Simulation summary

We ran DFT (PBEsol) on HfNbN2 (No. 187) (uniaxial strain ∥ [11-20]: +2%) and found that its cell length c is 5.481 Å, its theoretical density is 11.29 g cm⁻³, its average distance from each atom to its closest neighbor is 2.203 Å, its min. Nb–1NN distance is 2.191 Å, its maximum distance from Nb to its first-shell neighbors is 2.215 Å and its average lateral strain is -0.473 %. We ran MACE-MPA-0 (machine-learned potential) on BaSrNb2O6 (P4/mmm) and found that its shear modulus (VRH average) is 72.51 GPa, its aggregate Young's modulus Y (VRH) is 189.4 GPa, its stiffness matrix element C11 is 309.9 GPa, its stiffness matrix element C12 is 90.96 GPa, its stiffness matrix element C13 is 88.85 GPa and its stiffness matrix element C33 is 307.7 GPa. When Al2PAs (R3m) is calculated with r2SCAN meta-GGA, the electron effective mass is 0.32 mₑ. When LaScTa2O8 (No. 3) is calculated with GW (G₀W₀@PBE), the calculated E_gap is 5.7 eV.